crystal & space group & theory & result \\
\hline
Cr3Si & Fm-3m & PBEsol & magnetic moment per atom 0.25 Bohr magnetons per atom \\
Ga3PAsSb & Cm & PBE+D3(BJ) & electron effective mass m* 0.05 m0 \\
Ag₃Zn₃Sn₂ & Pmm2 & PET-OMat-S (machine-learned potential) & E_form 0.04 eV per atom \\
LiFe₆Ga₄ & R3̄m & r2SCAN & magnetic moment per atom 1.20 Bohr magnetons per atom \\